DFT results

Pt2Al3 [P-3m1], 0.2 at.% excess Al; r2SCAN + transition-state theory with r2SCAN vibrations (remark: this method missed its lab check on diffusion in compounds; a lower path may exist); Arrhenius activation energy of the basal-plane mass-transport diffusion coefficient of Pt (not the tracer coefficient) at 300 °C 2.80 eV; lg(D⊥c/(cm²/s)) of Pt, net-transport non-tracer diffusivity, T = 100 °C -41.9; lg(D⊥c/(cm²/s)) of Pt, net-transport non-tracer diffusivity, T = 300 °C -28.7; lg(D⊥c/(cm²/s)) of Pt, net-transport non-tracer diffusivity, T = 400 °C -25.1; basal-plane Arrhenius prefactor of the net-transport diffusivity of Pt, not tracer 8e-05 cm²/s; Va of basal-plane D_Pt (net-transport diffusivity, not tracer) 0.68 atomic volumes